Ru at the Σ19 (331)[1-10] symmetric tilt grain boundary in fcc Cu, one solute atom per 1.11 nm² by RPBE (remark: the same calculation in r2SCAN missed its lab check) -> segregation energy at the most stable site, relative to a substitutional site in bulk Cu (negative = favorable segregation) -0.06 eV